With DFT (PBEsol), we obtain for the point defect V$_{\mathrm{N}}$[0] (site 8 of 8) in ZnN$_{6}$ [C2] (42-site supercell, μ_Zn at the Zn-rich limit) a defect formation enthalpy ΔH$_{f}$ of 0.76 eV.

With HSE06 hybrid DFT, we obtain for the point defect I$_{\mathrm{Se}}$ (next to 3 Cr and 1 Cu) in AlCr$_{4}$CuSe$_{8}$ [F-43m] (doped with 12.5% iodine) a computed largest energy gap near the Fermi level of 0.685 eV, a computed E$_{LUMO}$ − E$_{HOMO}$ of 0.000 eV, a total spin moment m$_{s}$ of the cell of 13 μB and a maximum atom-resolved spin moment of 3.441 μB.

Calculations on the point defect Mg$_{\mathrm{In}}$ in AlInB$_{2}$P$_{4}$ [Pmm2] (1 of 4 replaced) with mBJ (remark: doubtful: the k-points may have missed a band edge, or a crossing of bands) yield a computed largest energy gap near the Fermi level of 0.898 eV.

Calculations on the (100) surface of CoNiCu [P4/nmm] (4.9 Å film) with DFT (PBEsol) yield an E$_{vac}$ − E$_{F}$ of 4.52 eV.

Calculations on Pt$_{3}$Rh$_{3}$IrFe$_{2}$ [Cm] with DFT (PBEsol) (remark: not the ground state) yield a volume of 13.7 Å3/atom.

With DFT (PBEsol), we obtain for Bi$_{4}$Pt$_{2}$Rh [C2/m] a volume of 23.7 Å3/atom.

Calculations on the (010) facet of Sn$_{2}$Pb$_{3}$S$_{5}$ [C2/m] (d$_{slab}$ = 8.2 Å) with r2SCAN meta-GGA yield a surface energy γ of 0.18 J/m².

Calculations on the (010) facet of AgCoLa$_{2}$ [P2$_{1}$/m] (d$_{slab}$ = 11.1 Å) with HSE06 hybrid DFT yield a density of states N(E) averaged over approximately E$_{F}$ ± 0.2 eV of 0.673 states/eV per atom.

With AM05, we obtain for Pt$_{4}$Rh$_{7}$Ru [P-3m1] a density of states N(E) averaged over approximately E$_{F}$ ± 0.4 eV of 1.405 states/eV per atom.

Calculations on a neutral Ge-on-Sn antisite in SnGe3Te4 [R3m] (32-atom cell, from the pure elements) with DFT (PBEsol) yield a defect formation enthalpy ΔH$_{f}$ of 0.19 eV.

With EAM (force field), we obtain for the (001) facet of AgPt$_{4}$ [C2/m] (d$_{slab}$ = 12.0 Å) a surface energy γ of 2.85 J/m².

Calculations on an isolated sheet of PtS$_{2}$Cl$_{2}$ [C2/m] (1-layer-thick film) with r2SCAN+D3(BJ) yield an energy of cleavage of 0.29 J/m².

Calculations on the (110) facet of Hf$_{3}$Mg$_{5}$ [P4/mmm] (d$_{slab}$ = 11.0 Å) with WC (remark: doubtful: it includes the strain energy of another functional's geometry) yield a surface energy γ of 1.34 J/m².

With optB88-vdW, we obtain for a neutral Bi vacancy in half-Heusler YPdBi [F-43m] (24-atom cell, from the pure elements) (remark: doubtful: it includes the strain energy of another functional's geometry) a defect formation enthalpy ΔH$_{f}$ of 3.46 eV.

Calculations on the (11-20) surface of CaYPd4Al2 [P-6m2] (6.5 Å film) with DFT (PBEsol) yield a computed electronic band gap of 0.00 eV.

Calculations on an isolated sheet of Mo$_{2}$WS$_{5}$Te [Cm] (3 layers thick) with HSE12s (remark: doubtful: the gap is so narrow that the bands may be inverted) yield an electron effective mass of 0.42 m0.